DFT results

* amorphous Al₂O₃ surface bearing 7.2 OH groups per nm², reaction [C2H3O2]* + MoOCl4 → Cl* + [C2H3O2]MoOCl3* at a full inhibitor layer of acetic acid (bound by AcOH + OH* → C2H3O2* + H2O; 5.4 per nm²), surface cell area 1.11 nm², p = 10 Pa: transition-state theory on rev-vdW-DF2//r2SCAN+rVV10 (remark: not checked against measurements; an unconfirmed saddle; one patch of a glass that a learned potential made; other bonds change too; the product can fall back, so it assumes a further step that takes 1 s; the reference layer relaxed to a lower form; the slab has a lower form; with estimated vibrations) log10 of the net turnover frequency in s⁻¹ at 250 °C, neglecting competing reactions -19.8, log10 of the net turnover frequency in s⁻¹ at 400 °C, neglecting competing reactions -18.4, log10 of the net turnover frequency in s⁻¹ at 550 °C, neglecting competing reactions -17.5